Calculated properties

Cu at the (11-23)[1-100] symmetric tilt grain boundary in hcp Ru, one solute atom per 0.83 nm² / r²SCAN (remark: not checked against measurements; the host has moments that may be an artifact) / energy change on moving the solute from a substitutional site in bulk Ru to the free-surface site where cleavage leaves it: -1.48 eV